Simulation summary

Within hybrid DFT (HSE06), FrRb4H5(100) surface [No. 71] (t_film = 8.5 Å) is found to have an electron affinity of 0.73 eV.
Within DFT (PBEsol), a neutral Pt-on-Se antisite (site 3 of 4) in a sheet of Hf2PtSe4Te2 (27-atom cell) (remark: doubtful) is found to have an electron affinity of 4.85 eV.
A sheet of In3Ga3SSe5 [No. 8] (2-layer stack) was studied in HSE06+D3 (remark: doubtful), where its electron affinity equals 3.99 eV.
The (100) surface of SrAu2SiSe4 [I222] (16.4 Å film) was studied in DFT (PBEsol), where its electron affinity equals 3.96 eV.
CdO(101) surface [No. 140] (t_film = 8.0 Å) was studied in hybrid DFT (HSE06), where its electron affinity equals 4.17 eV.
Within DFT (r2SCAN), Mg2STe(110) surface [No. 122] (t_film = 10.7 Å) is found to have an electron affinity of 2.95 eV.
Within DFT (r2SCAN), La2NiTiO6(010) surface [No. 14] (t_film = 11.1 Å) is found to have an electron affinity of 3.37 eV.
Within HSE06+D3, a sheet of Sn2PtS4Se2 [No. 8] (2-layer stack) (remark: doubtful) is found to have an electron affinity of 4.76 eV.
Within vdW-DF2, a sheet of Pt2SSe3 [No. 6] (1 monolayer) (remark: doubtful) is found to have an electron affinity of 4.89 eV.
The (11-20) surface of Mg4ZnSe5 [R3m] (8.3 Å film) was studied in DFT (PBEsol), where its electron affinity equals 3.63 eV.
Within DFT (r2SCAN), Cd5S2Se3(100) surface [No. 5] (t_film = 9.5 Å) is found to have an electron affinity of 4.63 eV.
The (100) surface of BaAlSiF [P4/nmm] (12.6 Å film) was studied in DFT (r2SCAN), where its electron affinity equals 3.16 eV.